At the rev-vdW-DF2 level, CH3NCCH on the (101) face of Al/Cu-terminated θ-CuAl2 shows a r_max(C–N), adsorbate-internal bonds of 1.47 angstrom.